hybrid DFT (HSE06) predicts that Sr replacing Cu (SrCu) in cuprite (red copper oxide) has a nearest-neighbour distance d_NN of Sr (neighbour: O), charge +1 of 2.31 angstrom, an off-center distance of the Sr dopant, charge state +1 of 0.84 angstrom, a nearest-neighbour distance d_NN of Sr (neighbour: O), charge 0 of 2.32 angstrom and an off-center distance of the Sr dopant, charge state 0 of 0.78 angstrom.
DFT (r2SCAN) predicts that Sr on Si's site in Si2ON2 [Cmc21] (remark: this charge state isn't settled) has a nearest-neighbour distance d_NN of Sr (neighbour: O), charge +2 of 2.24 angstrom, an off-center distance of the Sr dopant, charge state +2 of 2.21 angstrom, a nearest-neighbour distance d_NN of Sr (neighbour: O), charge -1 of 2.21 angstrom, an off-center distance of the Sr dopant, charge state -1 of 2.01 angstrom, a nearest-neighbour distance d_NN of Sr (neighbour: O), charge -2 of 2.23 angstrom and an off-center distance of the Sr dopant, charge state -2 of 0.94 angstrom.